First-principles data

1. GaZr2 (10-10) [P63/mmc, #194], 8.3 Å slab: DFT-HSE06 (remark: doubtful: it includes the strain energy of another functional's geometry) E_surf 2.1 J/m^2
2. Hf2Se10Sn2Zr [P-3m1, #164], neutral selenium on the tin site (Se(Sn)), 45-atom simulation cell, with respect to the elemental phases: rVV10 E_f 1.4 eV